{"formula": "triclinic rubidium hexafluorocobaltate(III)", "sg": "P-1", "xc": "HSE06", "maximum absolute local magnetic moment on Co (atomic-sphere integration) [Bohr magnetons]": 3.21, "maximum absolute local magnetic moment on F (atomic-sphere integration) [Bohr magnetons]": 0.11}
{"formula": "trigonal CrRbTe2", "sg": "P-3m1", "xc": "r2SCAN+rVV10 shifted to the HSE06 gap", "long-wavelength refractive index": 2.96, "optical permittivity ε_opt": 8.74, "RI at 589 nm": 3.13, "birefringence Δn at long wavelengths": 0.391, "birefringence (λ = 589 nm)": 0.290, "direct optical absorption onset E_onset at 1 μm⁻¹ [eV]": 1.63}
{"formula": "monoclinic CoF5Ru", "sg": "C2/c", "xc": "r2SCAN+U shifted to the HSE06 gap", "long-wavelength refractive index": 1.68, "optical permittivity ε_opt": 2.84, "RI at 589 nm": 1.72, "birefringence Δn at long wavelengths": 0.054, "birefringence (λ = 589 nm)": 0.057, "direct optical absorption onset E_onset at 1 μm⁻¹ [eV]": 2.70}
{"formula": "tetragonal ordered Rh2ZnIn0.5Ga0.5", "sg": "P4/mmm", "xc": "r2SCAN", "average QTAIM charge of Rh [e]": -0.58, "average QTAIM charge of Zn [e]": 0.48, "average QTAIM charge of In [e]": 0.73, "average QTAIM charge of Ga [e]": 0.63}
{"formula": "trigonal ordered Ba0.5Ca0.5AuP", "sg": "P-3m1", "xc": "r2SCAN", "DOS at EF with SOC [per eV per atom]": 0.07}
{"formula": "monoclinic S2Sc6Se3Zn", "sg": "C2/m", "xc": "r2SCAN", "minimum zinc–scandium bond distance d_min [Å]": 2.62, "minimum scandium–sulfur bond distance d_min [Å]": 2.63, "minimum scandium–selenium bond distance d_min [Å]": 2.75}
{"formula": "triclinic C12H26Br2CaN6O8", "sg": "P-1", "xc": "r2SCAN+rVV10", "conduction-band density-of-states effective mass [m₀]": 3.1, "effective conduction band density of states (300 K) [cm⁻³]": 1.4e+20, "CB1–CB2 separation [eV]": 0.09, "effective mass of holes [m₀]": 7.2, "mh* (DOS) [m₀]": 7.2, "effective DOS Nv (T = 300 K) [cm⁻³]": 4.9e+20}
{"formula": "tetragonal HfPd12Y3", "sg": "P4/mmm", "xc": "r2SCAN", "Re εr at 633 nm wavelength": 24, "imaginary part of the dielectric function at 633 nm": 20}